Calculations on the band of the bend of CH bonded to two C and Hf (mixed with the C-C stretch of CH bonded to two C and Hf; the 3rd highest in wavenumber of 6 such; 4 modes per cell) at the reacting site after the step O-H* + HfCp2Me2 → O-Hf(C5H5)2Me* + CH4 on α-cristobalite SiO2(101) with 4.9 single silanols per nm² (1.6 nm² cell) with r2SCAN+rVV10 (remark: not checked against measurements; the product may have lower forms) yield an infrared band strength per cell for out-of-plane polarisation of 8.1 km/mol.